Calculations on an In atom (bonded to 6 O; to 5 O without the defect; 3.75 Å from the defect) at an O vacancy (charge +2; the missing O was bonded to 1 In, 1 Ga and 1 Zn; nearest metals Ga at 2.2 Å, In at 2.3 Å, Zn at 2.3 Å, Zn at 2.7 Å and Zn at 3.2 Å) in amorphous InGaZnO4 (cooled at 3 K/ps) with r2SCAN meta-GGA (remark: such values missed their lab check, which had only other elements; a learned potential made the glass) yield a C_Q(¹¹⁵In) of 280 MHz and a quadrupole asymmetry parameter η of 0.88.